## tetragonal ordered Ga₀.₅Al₀.₅P (space group P4̄m2, tetragonal), (100)-oriented surface, slab thickness = 5.8 Å
HSE06@PBE results
electron affinity: 4.92 eV

## SnO (space group Pmn21), sheet, 3 layers
r²SCAN+rVV10 results
electron affinity: 3.24 eV
lab value: SnO (P4/nmm): electron affinity = 3.8 eV (printed film about 4 nm thick, UPS)

## double perovskite Sr₂ZnWO₆ (space group P2₁/c, monoclinic), (010)-oriented surface, slab thickness = 11.4 Å
DFT (PBEsol) results
electron affinity: 3.40 eV

## trigonal AgSbSeTe (space group P3m1, trigonal), (112̄0)-oriented surface, slab thickness = 8.5 Å
DFT (PBE) results
electron affinity: 4.20 eV

## rhombohedral B₂O₃ (space group R3̄c, rhombohedral), 2D slab, 3L
r²SCAN+rVV10 results
electron affinity: 1.92 eV

## rhombohedral In₂S₃ (space group R3̄, rhombohedral), (112̄0)-oriented surface, slab thickness = 12.9 Å
PBE+D3 results
electron affinity: 5.21 eV

## orthorhombic PbSn₂O₃ (space group Pmmn, orthorhombic), 2D slab, 2L
HSE06@PBE results
electron affinity: 2.87 eV

## hexagonal InScSe₃ (space group P6₃/mmc, hexagonal), (112̄0)-oriented surface, slab thickness = 8.6 Å
rev-vdW-DF2 results
electron affinity: 4.40 eV

## SnSiO4 (space group P21212), (010) surface, 7.4 Å film
r²SCAN+rVV10 results
electron affinity: 5.09 eV

## trigonal BeZn₂S₂Se (space group P3m1, trigonal), (112̄0)-oriented surface, slab thickness = 5.6 Å
WC results
electron affinity: 3.58 eV

## CaMg2Bi2 (space group P-3m1), (11-20) surface, 9.6 Å film
DFT (PBE) results
electron affinity: 3.49 eV

## orthorhombic Ga₂AlAs₃ (space group Cmc2₁, orthorhombic), (110)-oriented surface, slab thickness = 11.8 Å
HSE06@PBE results
electron affinity: 3.54 eV